Calculated properties

When AgAl8 in I4/mmm is calculated with EAM (force field), the elastic stiffness c44 is 30.02 GPa, the Poisson's ratio νH in the Hill approximation is 0.361, the longitudinal wave velocity of the polycrystalline aggregate is 5.807 km/s, the transverse wave speed cT in a polycrystalline solid is 2.708 km/s and the Debye temperature derived from elastic moduli is 355.5 K. When GaRhZr4 in I422 is calculated with PET-OMat-S (machine-learned potential), the elastic stiffness c44 is 36.67 GPa, the Poisson's ratio νH in the Hill approximation is 0.384, the longitudinal wave velocity of the polycrystalline aggregate is 4.452 km/s, the transverse wave speed cT in a polycrystalline solid is 1.931 km/s and the Debye temperature derived from elastic moduli is 239.1 K. We ran GAM on Ba2O6SnTi in P4/mmm and found that its elastic stiffness c44 is 102.5 GPa, its Poisson's ratio νH in the Hill approximation is 0.233, its longitudinal wave velocity of the polycrystalline aggregate is 6.422 km/s, its transverse wave speed cT in a polycrystalline solid is 3.788 km/s and its Debye temperature derived from elastic moduli is 518.0 K. We ran rVV10 on GeInTe in R-3m and found that its elastic stiffness c44 is 10.97 GPa and its Poisson's ratio νH in the Hill approximation is 0.266.